Calculated properties

compound & space group & case & theory & remark & result \\
\hline
T-phase (P4mm) BaTiO$_{3}$ (001) layer between two grounded Cr (001) contacts & - & 16 cation planes thick, ending in TiO2 below and BaO above, bcc Cr strained to fit the film, single domain, polarized away from the top interface, reached by spontaneous reversal from the opposite polarity, at the interface that the polarization points away from & r2SCAN+rVV10 & not checked against measurements & interfacial O–Cr contact density (O in the film, Cr in the electrode) 6.4 per nm²; minimum O(film)–Cr(electrode) interatomic distance d$_{min}$ 1.75 Å; mean separation of film O and electrode Cr atoms in contact across the interface 1.75 Å; interfacial Ba–Cr contact density (Ba in the film, Cr in the electrode) 31.8 per nm²; minimum Ba(film)–Cr(electrode) interatomic distance d$_{min}$ 2.76 Å; mean separation of film Ba and electrode Cr atoms in contact across the interface 3.49 Å \\
a free-standing (10-10) film of 12 cation layers cut from α (corundum, R-3c) Al2O3 & - & indexed on a 4.8 × 4.8 × 13.0 Å cell, with 9 H2O taken up on each face per 62 Å² cell & LDA on r2SCAN+rVV10 geometries & the same calculation in r2SCAN+rVV10 missed its lab check & surface energy per unit area (mean of both faces, relative to the crystal and free H2O at 0 K) -1.60 J/m^2; adsorption energy per H$_{2}$O relative to the bare film (negative if favorable) -1.793 eV \\
amorphous SiO$_{2}$ with 4.1 OH per 100 Å² of surface & - & MoO2Cl2 adsorbed on a full inhibitor layer of benzotriazole (bound by benzotriazole + OH* → C6H4N3* + H2O; 2.1 per nm²), less one molecule per cell,, A = 1.45 nm² per cell & optB88-vdW//r2SCAN+rVV10 & not checked against measurements; a better pose may have been missed; one patch of a glass that a learned potential made; the reference layer relaxed to a lower form; the slab has a lower form & non-dissociative adsorption energy (negative if bound) -0.79 eV \\
tetragonal P42/nmc ZrO$_{2}$ with Gd substituting 6.25% of the cation sites and charge-compensating vacancies on 1.56% of the O sites & - & in-plane cell vectors of the polar phase's (001) plane scaled by -1% biaxial strain, own orientation of lowest energy, one special quasi-random Zr$_{30}$Gd$_{2}$O$_{63}$ cell & r2SCAN+rVV10 & not checked against measurements & shortest edge length of the pseudo-cubic unit cell 5.037 Å; intermediate pseudocubic lattice constant 5.122 Å; long-axis lattice parameter of the pseudocubic cell 5.224 Å \\
Ir(111) with a quarter monolayer of O adsorbed at fcc hollows in a (2×2) pattern & - & Cl atom (bonded to Ta; Cl-Ta 2.34 Å) of intact adsorbed TaCl5, coverage 0.98 × 10¹⁴ cm⁻² & r2SCAN ΔSCF on r2SCAN+rVV10 geometries & not checked against measurements; at best metastable, as a reacted form is lower; a bond of the surface opens & Cl 2p3/2 binding energy shift relative to Cl bonded to Ta in gas-phase TaCl$_{5}$ (2.27 Å from its heavy neighbor), with the adsorbate-free surface's work function added -3.07 eV; initial-state part of the Cl 2p3/2 shift (relative to Cl bonded to Ta in gaseous TaCl5, 2.27 Å from its heavy neighbour, after adding the adsorbate-free surface's work function) -1.42 eV; final-state (screening) part of the Cl 2p3/2 shift (relative to Cl bonded to Ta in gaseous TaCl5, 2.27 Å from its heavy neighbour, after adding the adsorbate-free surface's work function) -1.65 eV \\
otherwise H-covered Si(110) & - & reaction GeH3C4H9(g) → GeH2C4H9* + H* (dissociative adsorption) at two bonded surface atoms (bare Si and bare Si), 1.25 nm² cell & transition-state theory on HSE06-D3(BJ)//r2SCAN+rVV10 with a ωB97M-V cluster correction & r2SCAN+rVV10 missed its lab check on barriers & log10 of the rate constant in s⁻¹ from the adsorbed state at 400 °C 7.4; log10 of the rate constant in s⁻¹ from the adsorbed state at 600 °C 8.7; log10 of the rate constant in s⁻¹ from the adsorbed state at 800 °C 9.5; log10 of the rate constant in s⁻¹ from the adsorbed state at 1000 °C 10.0 \\
β-Ga$_{2}$O$_{3}$ & C2/m, No. 12 & C in an interstitial position, M$_{tot}$ = 1 μ_B at q = +1, M$_{tot}$ = 0 μ_B at q = 0, metastable state at q = +1 & DFT-r2SCAN & one charge is never the lowest (negative U); such energies were too low in their lab check & vertical electron photoionization energy of the defect in charge state 0 2.05 eV \\
Zr in place of Hf at the 180° domain wall on (010) in polar orthorhombic (Pca21) HfO2 & - & with the tetragonal pattern kept and the polar layers in register, charge 0, defect at (0, 0, 0) of the non-polar parent's cell, one defect per 53 Å² of wall & r2SCAN+rVV10 & not checked against measurements & binding energy of the defect to the domain wall, positive for attraction 0.029 eV; magnitude of the defect energy difference between the two domains 0.001 eV \\